[DFT (r2SCAN)] BaTh2Pd3P3 (space group P-6m2): ρ_calc = 8.61 g/cm^3, cohesive energy (E_coh) = 5.33 eV atom⁻¹, electronic DOS g(EF) = 0.70 per eV per atom
[DFT (r2SCAN)] Na2SiO3 (space group Cmc21), no spin: ρ_calc = 2.65 g/cm^3, cohesive energy (E_coh) = 5.11 eV atom⁻¹; vs experimental value: Na2SiO3 (Cmc21): density 2.614 g/cm³